DFT results

With HSE06, we obtain for a manganese–vacancy defect pair (Mn$_{\mathrm{Ga}}$–v$_{\mathrm{N}}$) in alpha-GaN (charge +3, spin 2, about Cs symmetry, nucleus: Mn with 3 N at 1.88 to 1.91 Å, part of the defect and with the most spin) (remark: transition-metal guests' couplings missed their lab check; the orbital term is left out, and may be large) a ⁵⁵Mn isotropic hyperfine coupling constant of 62.8 MHz and a ⁵⁵Mn anisotropic hyperfine coupling b (A∥ = a + 2b) of 18.4 MHz.